{"formula": "Mg₅Au", "sg": "Cmcm, orthorhombic", "xc": "DFT (r2SCAN)", "interband contribution to ε2 at 0.5 eV": 117, "interband contribution to ε2 at 0.75 eV": 70, "interband contribution to ε2 at 1 eV": 54, "interband contribution to ε2 at 1.25 eV": 45, "interband contribution to ε2 at 1.5 eV": 25, "interband contribution to ε2 at 2 eV": 12}
{"formula": "Tm3Ni6Si2", "sg": "Im-3m", "xc": "DFT (r2SCAN)", "interband contribution to ε2 at 3 eV": 9.4, "interband contribution to ε2 at 5 eV": 6.9}
{"formula": "Ti₂NbAl", "sg": "Cmcm, orthorhombic", "xc": "DFT (r2SCAN)", "interband contribution to ε2 at 3 eV": 20, "interband contribution to ε2 at 5 eV": 7.3}
{"formula": "PtZnAl₄", "sg": "I4₁/amd, tetragonal", "xc": "DFT (r2SCAN)", "interband contribution to ε2 at 0.5 eV": 60, "interband contribution to ε2 at 0.75 eV": 24, "interband contribution to ε2 at 1 eV": 11, "interband contribution to ε2 at 1.25 eV": 6.4, "interband contribution to ε2 at 1.5 eV": 4.7, "interband contribution to ε2 at 2 eV": 6.1}
{"formula": "Ca3Zn11", "sg": "Immm", "xc": "DFT (r2SCAN)", "interband contribution to ε2 at 3 eV": 10, "interband contribution to ε2 at 5 eV": 4.3}
{"formula": "Pd2Ag4Au3", "sg": "C2/m", "xc": "DFT (r2SCAN)", "interband contribution to ε2 at 0.5 eV": 75, "interband contribution to ε2 at 0.75 eV": 24, "interband contribution to ε2 at 1 eV": 16, "interband contribution to ε2 at 1.25 eV": 9.5, "interband contribution to ε2 at 1.5 eV": 11, "interband contribution to ε2 at 2 eV": 11}
{"formula": "HfRhSi2", "sg": "Pnma", "xc": "DFT (r2SCAN)", "interband contribution to ε2 at 3 eV": 22, "interband contribution to ε2 at 5 eV": 12}
{"formula": "MgAg₂Ga₂", "sg": "C2/m, monoclinic", "xc": "DFT (r2SCAN)", "interband contribution to ε2 at 3 eV": 10, "interband contribution to ε2 at 5 eV": 2.9}
{"formula": "Sr₃Ag₄Ge₂", "sg": "C2/m, monoclinic", "xc": "DFT (r2SCAN)", "interband contribution to ε2 at 3 eV": 4.5, "interband contribution to ε2 at 5 eV": 4.1}
{"formula": "SrCu₂BS₄", "sg": "I-42m, tetragonal", "xc": "DFT (r2SCAN)", "interband contribution to ε2 at 3 eV": 0.59, "interband contribution to ε2 at 5 eV": 6.5}
{"formula": "Mg₃Zn₉Al₂", "sg": "Immm, orthorhombic", "xc": "DFT (r2SCAN)", "interband contribution to ε2 at 0.5 eV": 91, "interband contribution to ε2 at 0.75 eV": 91, "interband contribution to ε2 at 1 eV": 61, "interband contribution to ε2 at 1.25 eV": 42, "interband contribution to ε2 at 1.5 eV": 37, "interband contribution to ε2 at 2 eV": 36}
{"formula": "Tb₄PtGa₁₂", "sg": "Im-3m, cubic", "xc": "DFT (r2SCAN)", "interband contribution to ε2 at 3 eV": 18, "interband contribution to ε2 at 5 eV": 8.6}
{"formula": "AgCu₂SnTe₄", "sg": "I-42m, tetragonal", "xc": "r2SCAN+rVV10", "interband contribution to ε2 at 0.5 eV": 14, "interband contribution to ε2 at 0.75 eV": 11, "interband contribution to ε2 at 1 eV": 4.3, "interband contribution to ε2 at 1.25 eV": 4.9, "interband contribution to ε2 at 1.5 eV": 8.4, "interband contribution to ε2 at 2 eV": 4.7}
{"formula": "CaZn2Sn2", "sg": "P21/m", "xc": "DFT (r2SCAN)", "interband contribution to ε2 at 0.5 eV": 39, "interband contribution to ε2 at 0.75 eV": 20, "interband contribution to ε2 at 1 eV": 17, "interband contribution to ε2 at 1.25 eV": 18, "interband contribution to ε2 at 1.5 eV": 24, "interband contribution to ε2 at 2 eV": 25}
{"formula": "YNiB₄", "sg": "Pbam, orthorhombic", "xc": "DFT (r2SCAN)", "interband contribution to ε2 at 3 eV": 11, "interband contribution to ε2 at 5 eV": 8.6}
{"formula": "Ca₆Ge₂ON", "sg": "Fm-3m, cubic", "xc": "DFT (r2SCAN)", "interband contribution to ε2 at 3 eV": 7.0, "interband contribution to ε2 at 5 eV": 6.8}